DFT results

aluminum oxychloride (Pca21), two-dimensional structure, layer count 2 | HSE12s | electron band mass: 0.47 m0
Cd2SeTe (P3m1), Zn substituting for Cd (next to 1 Se and 3 Te), 1 in 16 | r2SCAN meta-GGA | substitutional energy: -0.1 eV
LaAuS2 (C2/m), (010) surface, 9.2 Å film | HSE06 hybrid DFT | calculated minimum direct band gap: 2.783 eV
LaPdGa (P-62m), (10-10) surface, 12.4 Å film | HSE06 hybrid DFT | E_vac − EF: 2.4 eV